Simulation summary

* bixbyite In2O3 (space group Ia-3), vanadium (V, which isn't a vacancy) on In's site, charge 0, spin 1, on the In site with 6 O at a mean 2.19 Å, about C2 symmetry, nucleus: In with 6 O at 2.13 to 2.24 Å, 3.82 Å from the atom with the most spin, mean of 2 alike: r2SCAN on HSE06 geometries ¹¹⁵In nuclear quadrupole coupling constant 136 MHz, site spin magnetisation (Voronoi-cell integration) 0.002 electrons